Simulation summary

Formula & Case & Functional & Remark & Result \\
\hline
amorphous InGaZnO₄ & Zn atom (bonded to 4 O; to 5 O without the defect; 3.50 Å from the defect) at an O vacancy (charge 0; the missing O was bonded to 1 In, 1 Ga and 2 Zn; nearest metals Ga at 1.5 Å, Zn at 1.7 Å, In at 2.3 Å, Zn at 2.6 Å and Zn at 3.3 Å) & r²SCAN & not checked against measurements; a learned potential made the glass; with the core hole its sign may differ & Zn 1s binding energy shift without final-state effects, relative to the Zn average in the defect-free film 0.27 eV; ΔEB(Zn 1s, initial state) with respect to the same site in the defect-free cell 0.01 eV \\
Mo(PF)F* → MoF* + PF* on Mo(110) & - & harmonic transition-state theory on r²SCAN+rVV10//rev-vdW-DF2 & the same calculation in rev-vdW-DF2 missed its lab check on barriers & log10 of the forward rate constant in s⁻¹ at 200 °C 3.0; log10 of the forward rate constant in s⁻¹ at 300 °C 4.8; log10 of the forward rate constant in s⁻¹ at 400 °C 6.0; 300 °C reverse rate constant per site at unit coverages, log10(k/s⁻¹) 5.4 \\
Si (elemental silicon) & defect pair of substitutional As and the C interstitial, in its lowest form at each charge & r²SCAN & - & lowest eigenvalue of the elastic dipole tensor in charge state 0 (positive for lattice expansion) -3.7 eV; median of the three elastic dipole tensor eigenvalues for the defect with charge 0 (positive when the crystal tends to expand) 4.0 eV; elastic dipole tensor, max. principal value (q = 0, > 0 for expansion) 15.7 eV \\
α-quartz SiO2(10-10) with 7.6 vicinal silanols per nm² & etch step (*O)3Si(OH) + HF(g) + NH3(g) → (*O)2SiF(OH) + *OH + NH3(g) (HF breaking the Si-O back bond, with NH3 as the proton's relay), 1.31 nm² cell & HSE06-D3(BJ)//r²SCAN+rVV10 & not checked against measurements; a better way to the gas may need less & desorption energy E_des of the volatile product 0.47 eV \\
baddeleyite-type hafnium(IV) oxide & defect pair of F substituting for O and N substituting for O, in its lowest form at each charge & r²SCAN & not checked against measurements & lowest eigenvalue of the elastic dipole tensor in charge state 0 (positive for lattice expansion) 0.1 eV; median of the three elastic dipole tensor eigenvalues for the defect with charge 0 (positive when the crystal tends to expand) 2.1 eV; elastic dipole tensor, max. principal value (q = 0, > 0 for expansion) 5.1 eV \\
bare Ru(0001) & reaction Ru(cymene)(chd) → Ru(cymene)* + chd* (Ru(cymene)(chd) = (1,3-cyclohexadiene)(p-cymene)ruthenium), 1.01 nm² cell & optB88-vdW//r²SCAN+rVV10 & r2SCAN+rVV10 missed its lab check on barriers; a higher saddle may lie on the way; crowded by its periodic images; the adsorbed molecule has a nearly broken bond & activation barrier relative to the adsorbed state 0.68 eV \\
defect complex of an oxygen vacancy and an added fluorine atom near the a-HfO₂/a-In₂O₃ heterointerface & 1.0 Å into the amorphous HfO2 from interface 1 & r²SCAN & one site in one model; a lower structure may be missing; not checked against measurements & reaction energy for defect passivation using F₂ molecules as source or sink of atoms, Fermi level at the middle of the amorphous In₂O₃ band gap (exothermic negative) -3.82 eV; E_reaction (passivation by HF, −1/2 H₂) at EF = E_midgap of a-In₂O₃, negative for exothermic -1.00 eV \\
bare TiN(100) & surface N atom (bonded to 5 Ti, and to Mo of the adsorbate; level with the adsorbate-free surface's top heavy atom) beside the adsorbed product of the step MoO2Cl2 → MoO2Cl* + Cl*, coverage 0.86 per nm² & r²SCAN ΔSCF on r²SCAN+rVV10 geometries & its lab check passed, but had no case like this; the product may have lower forms & EB(N 1s) (EF = 0, calibrated to one experimental line) 397.46 eV; EB(N 1s) − EB(substrate N 1s) 0.24 eV; initial-state contribution to the N 1s core-level shift relative to the substrate peak 0.30 eV; N 1s final-state shift vs. the substrate line -0.06 eV \\